Calculated properties

Within rev-vdW-DF2, Zr(CH3NCH2)(N(CH3)2)2Cp adsorbed on Si-terminated ZrSi2(021) (axes c < a < b) is found to have a shortest bond from adsorbate Zr to surface Si of 2.96 Å, a shortest bond from adsorbate Zr to surface Zr of 3.34 Å, a shortest bond from adsorbate C to surface Si of 1.95 Å, a shortest bond from adsorbate N to surface Zr of 2.47 Å, a shortest bond from adsorbate N to surface Si of 1.95 Å and a longest Zr-N bond length within the adsorbate of 2.32 Å.